## Li2Mg2(SO4)3 (Pbcn), Cu_Mg, under the most favorable growth conditions for the defect
r2SCAN with HSE06 band edges results
defect formation energy at the valence band maximum (q = +1): -0.48 eV
defect formation energy at the valence band maximum (q = 0): 0.51 eV

## calcium dihydrogen pyrophosphate (CaH2P2O7) (C2/c), H_i, under the most favorable growth conditions for the defect
r2SCAN with HSE06 band edges results
defect formation energy at the valence band maximum (q = -1): 6.11 eV

## Ruddlesden-Popper dibarium stannate (I4/mmm), Ba_Sn, under the most favorable growth conditions for the defect
r2SCAN with HSE06 band edges results
defect formation energy at the valence band maximum (q = -1): 5.28 eV
defect formation energy at the valence band maximum (q = -2): 7.61 eV

## ZnSn2O5 (Cmcm), Sn_Zn, under the most favorable growth conditions for the defect
r2SCAN with HSE06 band edges results
remark: further charges may be stable
defect formation energy at the valence band maximum (q = 0): 0.61 eV

## Ba3SrSb2O9 (P-1), Ba_Sr, 1b lattice site, (x, y, z) = (0, 0, 0.5), growth limit where this defect forms most easily
r2SCAN with HSE06 band edges results
remark: further charges may be stable
defect formation energy at the valence band maximum (q = 0): 0.25 eV

## BT2 (BaTi2O5) (Pnma), O_i, under the most favorable growth conditions for the defect
r2SCAN with HSE06 band edges results
defect formation energy at the valence band maximum (q = +2): -0.06 eV

## oxovanadium(V) phosphate (VO(PO4)) (P4/n), W_V, under the most favorable growth conditions for the defect
r2SCAN+rVV10 with HSE06 band edges results
remark: further charges may be stable
defect formation energy at the valence band maximum (q = 0): 0.13 eV

## bismuth copper selenium oxide (BiCuOSe) (P4/nmm), Gd_Bi, under the most favorable growth conditions for the defect
r2SCAN with HSE06 band edges results
defect formation energy at the valence band maximum (q = 0): 0.20 eV

## Ca4SiN4 (P21/c), Si_i, under the most favorable growth conditions for the defect
r2SCAN with HSE06 band edges results
remark: further charges may be stable
defect formation energy at the valence band maximum (q = +4): -1.04 eV
defect formation energy at the valence band maximum (q = +3): -0.65 eV
defect formation energy at the valence band maximum (q = +2): 0.72 eV

## Sr3P6O6N8 (P-3), N_O, in equilibrium with the host's decomposition products
r2SCAN with HSE06 band edges results
defect formation energy at the valence band maximum (q = 0): 2.51 eV
defect formation energy at the valence band maximum (q = -1): 3.86 eV

## Cs2LiAl3F12 (R-3m), Si_Al, under the most favorable growth conditions for the defect
r2SCAN with HSE06 band edges results
defect formation energy at the valence band maximum (q = +1): -5.16 eV
defect formation energy at the valence band maximum (q = -1): 10.08 eV

## lithium triniobate (LiNb3O8) (Cmcm), Ti_Nb, 4c site at fractional coordinates (0, 0.26, 0.25), growth optimized for forming this defect
r2SCAN with HSE06 band edges results
defect formation energy at the valence band maximum (q = +2): -0.99 eV
defect formation energy at the valence band maximum (q = -1): 3.13 eV

## AgZn2AlSe4 (I-42m), Mn on Zn's site, in the growth that favours it most
r2SCAN with HSE06 band edges results
remark: further charges may be stable
defect formation energy at the valence band maximum (q = +2): 0.70 eV
defect formation energy at the valence band maximum (q = 0): -0.02 eV

## wurtzite indium mononitride (P63mc), In_i, in equilibrium with the host's decomposition products
r2SCAN with HSE06 band edges results
remark: further charges may be stable
defect formation energy at the valence band maximum (q = +3): 0.71 eV
defect formation energy at the valence band maximum (q = +2): 1.34 eV

## CaGeO3 wollastonite (P-1), La on Ca's site, site 2i at 0.26 0.43 0.71, in the growth that favours it most
r2SCAN with HSE06 band edges results
defect formation energy at the valence band maximum (q = 0): 1.32 eV

## ferroelectric orthorhombic zirconium(IV) oxide, B_Zr, under the most favorable growth conditions for the defect
r2SCAN with HSE06 band edges results
defect formation energy at the valence band maximum (q = +3): 0.45 eV
defect formation energy at the valence band maximum (q = +2): 0.97 eV

## NaBa4Sb3O12 (Im-3m), La_Ba, under the most favorable growth conditions for the defect
r2SCAN with HSE06 band edges results
remark: further charges may be stable
defect formation energy at the valence band maximum (q = +1): -2.21 eV
defect formation energy at the valence band maximum (q = 0): 1.37 eV

## NaCuZrS3 (Cmcm), Mg on Na's site, in the growth that favours it most
r2SCAN with HSE06 band edges results
remark: further charges may be stable
defect formation energy at the valence band maximum (q = +1): 0.00 eV

## BaAl4O7 (Pnma), Eu_Ba, under the most favorable growth conditions for the defect
r2SCAN with HSE06 band edges results
defect formation energy at the valence band maximum (q = +1): -1.63 eV
defect formation energy at the valence band maximum (q = 0): 0.75 eV

## BaW2TeO9 (P21), O_i, under the most favorable growth conditions for the defect
r2SCAN with HSE06 band edges results
remark: further charges may be stable
defect formation energy at the valence band maximum (q = +3): -1.17 eV

## Ca5Ge3O11 (P-1), Sb on Ge's site, site 2i at 0.21 0.21 0.02, in the growth that favours it most
r2SCAN with HSE06 band edges results
defect formation energy at the valence band maximum (q = +1): -1.81 eV
defect formation energy at the valence band maximum (q = 0): 1.75 eV
defect formation energy at the valence band maximum (q = -1): 4.52 eV

## Ag2O3 (Fdd2), Tm on Ag's site, in equilibrium with the phases into which the crystal would decompose
r2SCAN with HSE06 band edges results
defect formation energy at the valence band maximum (q = +1): -0.36 eV

## Y6SeO12 (R-3), Y_i, in equilibrium with the host's decomposition products
r2SCAN with HSE06 band edges results
remark: further charges may be stable
defect formation energy at the valence band maximum (q = +3): -0.18 eV

## theta-aluminum(III) oxide, N_O, Wyckoff position 4i (0.5, 0, 0.76), at the chemical potential limit that most favours the defect
r2SCAN with HSE06 band edges results
defect formation energy at the valence band maximum (q = +1): 1.03 eV